First-principles data

Cd-substituted Pbca Hf$_{0.5}$Zr$_{0.5}$O$_2$ (antipolar orthorhombic), Cd/(all cations) = 9.38%, compensating O vacancy site fraction = 4.69%, fully relaxed, single Zr$_{15}$Hf$_{14}$Cd$_3$O$_{61}$ SQS; DFT (LDA) (remark: not checked against measurements); min(a$_{pc}$, b$_{pc}$, c$_{pc}$) 4.997 angstrom; pseudocubic lattice parameter b$_{pc}$, with a$_{pc}$ ≤ b$_{pc}$ ≤ c$_{pc}$ 5.065 angstrom; longest edge of the pseudocubic cell 5.151 angstrom
amorphous indium gallium zinc oxide with an atomic ratio of In:Ga:Zn = 1:4:1, O atom (bonded to 1 In and 2 Ga at 1.83 to 2.27 Å), defect-free, melt-quenched sample 1; HSE06 on r²SCAN geometries (remark: such values missed their lab check; a learned potential made the glass); ¹⁷O C_Q 5.35 MHz
SiO$_2$ on pseudomorphic Si$_{0.75}$Ge$_{0.25}$(110) with the in-plane lattice constant of Si, Si dangling bond (backed by three Si, a centre of the Pb family) with added H near the interface, 0.8 Å from interface 2 on the Si$_{0.75}$Ge$_{0.25}$ side; DFT-HSE06 (remark: one site in one model; shallow levels aren't counted; a lower structure may be missing); lowest-energy charge state over the entire Si$_{0.75}$Ge$_{0.25}$ bandgap 0.00 e
bare W(110), reaction SiH3(NiPr2) → SiH2(NiPr2)* + H* (SiH3(NiPr2) = (diisopropylamino)silane), 1.13 nm² cell, gas at 10 Pa; transition-state theory on rev-vdW-DF2//r²SCAN+rVV10 (remark: this method missed its lab check on sticking probabilities; an upper limit; no saddle was found); decadic logarithm of the reaction probability per incident molecule at 250 °C 0.0
Ta (Im-3m), under a constant hydrostatic pressure of 4 GPa, in tension along [111], other stresses relaxed, stress and strain counted from the hydrostatic state; DFT-r2SCAN (remark: the structure may change to another form before the highest stress); bond length d of the most stretched Ta–Ta pair at a tensile strain of 9.4% 3.109 angstrom; bond length d of the most stretched Ta–Ta pair at a tensile strain of 10% 3.126 angstrom; bond length d of the most stretched Ta–Ta pair at a tensile strain of 12.5% 3.197 angstrom; bond length d of the most stretched Ta–Ta pair at a tensile strain of 15% 3.269 angstrom; bond length d of the most stretched Ta–Ta pair at a tensile strain of 17.5% 3.340 angstrom; bond length d of the most stretched Ta–Ta pair at a tensile strain of 20% 3.411 angstrom
acidic hydrolysis of the SiC or SiCO cluster model Si(OH)$_3$-CH$_2$SiH$_3$ at its Si–C bond by H$_3$O⁺ in the aqueous phase, 1 further explicit water, etchant at 1 mol/L, dissociative path; LC-ωPBE-D3(BJ)/SMD//B3LYP-D4 (remark: this method missed its lab check; with so few waters the separated reactants lie too high, so the etchant seems too reactive); Gibbs free energy barrier at 25 °C (largest rise from the reactants or any preceding minimum) 151.8 kJ mol⁻¹; log₁₀(k$_{TST}$/s⁻¹) per bond (25 °C, [etchant] = 1 M) -13.8
the aqueous equilibrium [RuO(H2O)5]²⁺ ⇌ [Ru(OH)3(H2O)3]⁺ + H⁺; ωB97M-V/SMD//B3LYP-D4 with no outer waters and a literature proton hydration energy (remark: this method missed its lab check; the method's mean absolute error on like measurements is 4.1 log units); acid dissociation exponent at 25 °C -3.7; standard molar Gibbs energy of reaction at 25 °C -21.2 kJ mol⁻¹
In (I4/mmm), body-centred tetragonal structure, in tension along [001], other stresses relaxed; DFT-PBEsol (remark: the same calculation in r2SCAN missed its lab check; in r2SCAN the structure is unstable, or nearly so, even before it's strained; earlier instabilities weren't tested); ideal strength in tension (first peak of the true stress vs. strain curve) 5.67 GPa
Ge-terminated Si(001)-(2×1), clean apart from the reaction site, with Ge as the top atomic layer, reaction SiH2* → SiH* + H* (decomposition of an adsorbed fragment; the group's H moves to a surface Ge atom that is bonded to its site) bridging neighbouring atoms of two dimers in one row (Ge and Ge), slab model with a 2.36 nm² lateral cell; HSE06-D3(BJ)//r²SCAN+rVV10 (remark: not checked against measurements; the reference surface relaxed to a lower form); reaction energy (ΔE$_{rxn}$) 0.45 eV; ΔE$_{rxn}$, product at the best site found -0.24 eV
Ir (Fm$\bar{3}$m), freestanding 1.09-nm-thick (110)-oriented thin film, slab of 8 atomic layers, ordered Cl adlayer (9.5 atoms/nm²) on the top surface; DFT-r2SCAN (remark: magnetic here, unlike the bulk, perhaps spuriously); geometry-optimised interlayer separation (layers 1 and 2 from the top) 1.255 angstrom; geometry-optimised interlayer separation (layers 2 and 3 from the top) 1.379 angstrom; geometry-optimised interlayer separation (layers 3 and 4 from the top) 1.416 angstrom
GaAs, point defect Sb$_{Ga}$, defects of charge +2, ignoring scattering from mobile carriers; r²SCAN + T-matrix and Boltzmann transport (remark: this method missed its lab check on dopants that give free carriers; the defect's scattering is probably a little low; the change in the bonds probably reaches beyond the atoms calculated); lattice thermal conductivity κ$_L$ (300 K, 1e17 defects/cm³) 42.6 W/(m K); phononic thermal conductivity at 300 K with 1 × 10¹⁸ defects per cubic centimeter 42.4 W/(m K); lattice thermal conductivity (LTC) with 1 × 10^19 defects/cm^3 at T = 300 K 41.1 W/(m K); lattice contribution to the thermal conductivity at 300 K with 1 × 10²⁰ defects per cm³ 32.8 W/(m K); κ$_L$ at 300 K with 1 × 10²¹ defects/cm³ 16.2 W/(m K)
amorphous In-Ga-Zn oxide (In:Ga:Zn = 4:2:3), In atom (bonded to 5 O at 2.05 to 2.23 Å), defect-free, quenched sample 4; r²SCAN with semicore states (remark: such values missed their lab check, which had only other elements; a learned potential made the glass); ¹¹⁵In quadrupolar coupling constant C_Q -300 MHz
the reaction CH3NH* → CH3N* + H* on Si-terminated MnP-type RhSi(011) (axes b < a < c); optB88-vdW//rev-vdW-DF2 (remark: the same calculation in rev-vdW-DF2 missed its lab check); reaction barrier measured from the adsorbed reactant 1.73 eV
ionizing electron–SnH$_3$(NH$_2$) collision producing SnH$_3$ + NH$_2$⁺ + 2e in the gas phase; B2GP-PLYP-D3(BJ)//ωB97X-D3(BJ) (remark: not checked against measurements); 0 K thermochemical limit for the reaction 14.19 eV
wurtzite AlN containing 33.3 at.% scandium relative to total cations, (0001) film with ε$_{xx}$ = ε$_{yy}$ = +1% in the film plane, one Al$_{32}$Sc$_{16}$N$_{48}$ SQS supercell, all dipoles reversed together via the layered hexagonal structure; r²SCAN+rVV10; P$_s$ along c (ΔP/2) 103.2 μC/cm²; average relative displacement of anions and cations on polarization reversal 0.975 angstrom; effective anion charge averaged over the switching path -3.06 e
isolated neutral Cl–I diatomic system, spin treatment: unrestricted, state: lowest found; scalar-relativistic MP2 (remark: unlike r2SCAN's); 2M_S at R = 0.9 Å 0.00
reaction Al(N(CH3)2)2(CH3O)* → Al(N(CH3)2)(CH3O)* + N(CH3)2* on Al-terminated Al3Ta(110); optB88-vdW//rev-vdW-DF2 (remark: this method puts whole depositions too far uphill); reaction energy at infinite separation of the adsorbed species 0.58 eV
amorphous HfO$_2$ with 6.7×10¹⁴ OH/cm², reaction Hf(NMe2)4 → HfC8H24N4(H)* (in which the surface's O-H bond parts, with what it took from the surface in brackets; Hf(NMe2)4 = tetrakis(dimethylamido)hafnium) at a full inhibitor layer of aniline (bound by aniline + OH* → C6H6N* + H2O; 4.2 per nm²), less one molecule per cell,, 1.19 nm² periodic slab, gas held at 10 Pa; transition-state theory on ωB97M-V//r²SCAN+rVV10 (remark: not checked against measurements; from a constrained structure, not a true saddle; one patch of a glass that a learned potential made; the product can fall back, so it assumes a further step that takes 1 s; with estimated vibrations); base-10 logarithm of the per-site net rate in s⁻¹ at 150 °C, assuming no competing reactions -5.7; base-10 logarithm of the per-site net rate in s⁻¹ at 250 °C, assuming no competing reactions -8.6; base-10 logarithm of the per-site net rate in s⁻¹ at 350 °C, assuming no competing reactions -10.6
(111) face of silicon whose topmost atoms each carry a single hydrogen atom, O atom (in Cl2HMoO2; bonded to Mo, and to 2 Si of the surface) of reacted MoO2Cl2 (split into Cl2MoO (on H and Si) and O (on Si)), areal coverage of 0.87 per square nanometer; PBEsol ΔSCF on r²SCAN+rVV10 geometries (remark: not checked against measurements; other products may be lower); O 1s core-electron binding energy shift (ΔCEBE) relative to O bound to Mo in an isolated MoO$_2$Cl$_2$ molecule -1.85 eV
SiH3(NEt2) adsorbed on bare α-Al2O3(0001), coverage 0.73 per nm², reacted: split into SiC4H12N (on Al and O) and H (on Al), 1 Si-H bond opened; ωB97M-V//r²SCAN+rVV10 (remark: not checked against measurements; other products may be lower); reactive adsorption energy E$_{ads}$ vs. gas-phase adsorbate (more negative = stronger binding) -2.72 eV
body-centered cubic W$_{0.75}$Mo$_{0.25}$ random alloy midway through 1/2[1$\bar{1}$1] slip on the (110) plane, in the absence of segregation; RPBE on r²SCAN geometries (remark: not checked against measurements); gamma-surface energy (GSFE) 1631 mJ/m²
aqueous species Pt(NH$_3$)(H$_2$O)$_3$²⁺, square-planar geometry, singlet state; B3LYP-D4/C-PCM with no outer waters; largest harmonic vibrational wave number ν̃ 3770 cm-1
gaseous Ge(SiH3)2, name: bis(silyl)germanium; PBE0-D3(BJ)//ωB97X-D3(BJ) (remark: not checked against measurements); adiabatic IE 7.72 eV; vertical first electron affinity 1.79 eV; electron affinity (adiabatic) 2.04 eV; negative-ion vertical detachment energy 2.17 eV
cubic Y$_2$O$_3$ (Ia$\bar{3}$), point defect Pd$_{i}$; G0W0@r²SCAN + r²SCAN relaxation energies (remark: a lower state may be missing; less sure for a partly filled d or f shell; an unsure finite-size correction; the host's gap may be too narrow; not converged with the cell's size; not checked against measurements); (+3/+4) defect level above the top of the valence band 0.85 eV